## 4H-SiC (P63mc), Ru on C's site, 4H polytype, quasi-cubic (k) C site, neutral, 1e20 defects/cm³
r²SCAN + T-matrix and Boltzmann transport results
remark: this method missed its lab check
average inverse relaxation time for phonon-defect scattering at 2 THz: 4.8 ns⁻¹
average inverse relaxation time for phonon-defect scattering at 3 THz: 150 ns⁻¹
average inverse relaxation time for phonon-defect scattering at 4 THz: 72 ns⁻¹
average inverse relaxation time for phonon-defect scattering at 6 THz: 37 ns⁻¹
average inverse relaxation time for phonon-defect scattering at 8 THz: 120 ns⁻¹
average inverse relaxation time for phonon-defect scattering at 12 THz: 120 ns⁻¹